crystal & symmetry & case & functional & remark & result \\
\hline
RbNa2Bi (1 0 0) & Pmmn, #59 & 10.9-Å-thick slab & PBEsol & - & ionization energy 3.23 eV \\
TaAu4 & C2/m, #12 & neutral hydrogen interstitial defect (H_i), 30 atoms/cell & LDA & - & D(E) averaged from about 0.4 eV below to about 0.4 eV above EF 0.600 states/eV per atom \\
ordered MoSe1.5Te0.5 & Pm, #6 & two-dimensional crystal, 1 monolayer & LDA & doubtful & electron affinity (EA) 5.20 eV \\
CrAsTe (0 0 1) & P213, #198 & 6.3-Å-thick slab & r2SCAN & doubtful: the gap is so narrow that the bands may be crossed or inverted & theoretical band-gap energy 0.12 eV \\
LaCoIr & Imma & - & MACE-MPA-0 (machine-learned potential) & - & cell volume per atom 18.0 Å^3/atom \\
SrMg2O3 & Immm & - & r2SCAN+D3(BJ)-ATM & - & cell volume per atom 12.1 Å^3/atom \\
La3NiCu3 & P-1, #2 & iron at the copper position (Fe_Cu) (next to 2 Cu), 1/12 substitution & HSEsol & - & D(E) averaged from about 0.4 eV below to about 0.4 eV above EF 0.551 states/eV per atom \\
ordered Mg0.2Cd0.4Zn0.4S (1 0 0) & Imm2, #44 & 7.9-Å-thick slab & r2SCAN & - & γ_surf 0.51 J/m^2 \\
MgBi2Te4 & R-3m & sheet, 2 layers & r2SCAN+D3(BJ) & - & ionization energy 5.11 eV \\
Ca3Pd2Ag7 & C2/m & neutral H interstitial, 36-atom cell, from the pure elements & BEEF-vdW & doubtful: it includes the strain energy of another functional's geometry & E_form 0.29 eV \\
ScU3Cu8Si8 & I4mm, #107 & - & r2SCAN & - & magnetic moment 0.37 Bohr magnetons per atom \\
Cu2ZrF8 (1 0 1) & I422, #97 & 9.4-Å-thick slab & r2SCAN & - & electron affinity (EA) 6.97 eV \\
NiCu5 & Amm2, #38 & neutral copper vacancy (V_Cu) (site 3 of 5), 36-site supercell, μ_Ni at the Ni-rich limit & HSE06 & doubtful: it includes the strain energy of another functional's geometry & E_form 0.93 eV \\
nickel diphosphate & C2/m, #12 & neutral oxygen vacancy (V_O) (site 2 of 3), supercell size: 33 atoms, reference: pure elements & PBEsol & not the ground state & E_form 4.11 eV \\
Au3Ag2In3 & C2/m, #12 & lead at the indium position (Pb_In) (next to 4 Ag and 6 Au), 1/9 substitution & HSE06 & - & D(E) averaged from about 0.4 eV below to about 0.4 eV above EF 0.261 states/eV per atom \\
antifluorite magnesium methanide & - & rhodium at the magnesium position (Rh_Mg), dopant: Rh, 2.5% & PBEsol & doubtful: the cell's symmetry or starting geometry may have kept it from a lower structure & total spin moment per cell 3 Bohr magnetons; maximum site-projected spin moment 0.989 Bohr magnetons \\
Y2Se2Te & Immm, #71 & - & r2SCAN & - & a 4.245 Å; unit-cell parameter b 5.645 Å; c-axis lattice parameter 13.45 Å \\
LaScTi2O6 & R3 & - & OFR2 & - & magnetic moment 0.20 Bohr magnetons per atom \\
TiIr8 & I4/mmm & (110) surface, 5.7 Å film & LDA & - & E_vac − EF 4.98 eV \\
Cu4Ga3AlSe8 & P1 & neutral Se vacancy (site 7 of 8), 32-atom cell & PBEsol & - & average outward relaxation of the first-neighbor shell around the defect 0.064 Å; greatest distance moved by any host atom 0.703 Å \\
Sc4Pd2CuGa & R-3m, #166 & - & r2SCAN+SOC & - & D(E) averaged from about 0.4 eV below to about 0.4 eV above EF 0.608 states/eV per atom \\
Zn2Sn2BiAsSb2 & P1, #1 & - & PET-OMAD-S (machine-learned potential) & - & B0 46 GPa \\
CuSnSb & F-43m, #216 & - & WC & doubtful: it includes the strain energy of another functional's geometry & E_f 0.03 eV/atom \\
Mo3VSe8 & Pmm2 & S substituting for Se (site 2 of 4), 3.12% S & HSE06+D3(BJ) & doubtful: the cells may differ in a second way, such as a distortion that only some of them made, so their differences needn't come from the stated change & D(E) averaged from about 0.4 eV below to about 0.4 eV above EF 0.130 states/eV per atom \\